Computed values

Within HSE06, the (11-20) surface of Sc4Au2CuGa (R-3m) (11.7 Å film) is found to have a work function of 3.80 eV.

Within PBEsol, the (010) surface of CoPS (P21/c) (8.0 Å film) is found to have a work function of 4.97 eV.

Within HSE06, orthorhombic HfSc<sub>4</sub>Y (110) (Amm2, No. 38) (film 8.3 angstroms in thickness) is found to have a work function of 3.19 eV.

tetragonal InRuSc (110) (I4mm, No. 107) (film 9.5 angstroms in thickness) was studied in vdW-DF3-opt1, where its work function equals 4.32 eV.

Within PBEsol, the (100) surface of Ta9Nb2 (C2/m) (7.7 Å film) is found to have a work function of 3.99 eV.

Within PBEsol, tetragonal AlRh<sub>3</sub> (100) (I4/mmm, No. 139) (film 3.8 angstroms in thickness) is found to have a work function of 4.96 eV.

orthorhombic Ni<sub>2</sub>CoMo<sub>3</sub>Si<sub>3</sub> (100) (Imm2, No. 44) (film 7.4 angstroms in thickness) was studied in HSE06, where its work function equals 4.84 eV.

Within r2SCAN, orthorhombic Al<sub>5</sub>AuPtSr (100) (Imm2, No. 44) (film 8.2 angstroms in thickness) is found to have a work function of 4.15 eV.

orthorhombic IrLaGe<sub>2</sub> (001) (Cmcm, No. 63) (film 8.7 angstroms in thickness) was studied in HSE06, where its work function equals 4.09 eV.

A (010) surface slab of AlIrLa (film thickness ~8 Å, plane indexed on the ordered lattice, Ga replacing the outermost Al atoms) was studied in PBEsol, where its work function equals 3.14 eV.

tetragonal InAu<sub>2</sub>Mg<sub>3</sub> (101) (P4/mmm, No. 123) (film 9.5 angstroms in thickness) was studied in LDA, where its work function equals 4.13 eV.

tetragonal CrNb<sub>2</sub>Ta<sub>2</sub>N<sub>5</sub> (110) (I4mm, No. 107) (film 8.6 angstroms in thickness) was studied in r2SCAN+rVV10 (remark: not the ground state), where its work function equals 3.12 eV.